First-principles data

the reaction CH2CH(CH2)NC(CH2)NC(CH2)CH2* → CH2C(CH2)NC(CH2)N* + CH2CHCH2* on Ni/Si-terminated NiSi(010) (axes b < a < c); RPBE//rev-vdW-DF2 (remark: may include a sideways shift of the top layer, which this method favours); reaction barrier measured from the adsorbed reactant 0.76 eV
the reaction CH3CH2I* → CH3CHI* + H* on Mo(110) precovered with 2.3 (Cp) per nm², 1.75 nm² cell; r2SCAN+rVV10//rev-vdW-DF2 (remark: the same calculation in rev-vdW-DF2 missed its lab check on clean surfaces' barriers; only an estimate, as no saddle converged; a reactant or product has no intact minimum; further bonds break past the saddle); reaction barrier measured from the adsorbed reactant 0.22 eV
surface reaction C2H5_ads → CH3CH_ads + H_ads on single-crystal Rh(100); r2SCAN+rVV10//rev-vdW-DF2 (remark: the same calculation in rev-vdW-DF2 missed its lab check); reaction barrier measured from the adsorbed reactant 0.25 eV
reaction Ir(C2H4)2(acac)* → Ir(C2H4)2* + acac* on Ir(111) precovered with 2.5 acac per nm², 1.61 nm² cell, acac: acetylacetonate; RPBE//rev-vdW-DF2 (remark: the barrier may be far too high, as the path may not begin at the reactant's lowest pose; the reactant is unbound in this method, so this means little); reaction barrier measured from the adsorbed reactant 4.17 eV